At the RPBE level, diffusion of Ti along the (11-22)[1-100] symmetric tilt GB in hcp Ru (remark: the same calculation in r2SCAN missed its lab check) shows a relative energy of substitutional Ti, referenced to the most stable Ti state there of 0.00 eV and a substitutional titanium–ruthenium vacancy pair energy relative to the most stable titanium state there of 1.99 eV.
According to rev-vdW-DF2, Ti diffusion along the coincidence interface of Cu(111) with two sheets of graphene (near-coincidence match of 12:13 surface cells, in-plane rotation 16.1°, misfit accommodated by straining graphene -1.5% and -1.5%) (remark: the same calculation in r2SCAN missed its lab check; an idealized interface) has a relative energy of substitutional Ti, referenced to the most stable Ti state there of 0.00 eV, a substitutional titanium–copper vacancy pair energy relative to the most stable titanium state there of 0.69 eV and a relative stability of the Ti interstitial/interstitialcy (energy above the lowest-energy Ti state there) of 0.70 eV.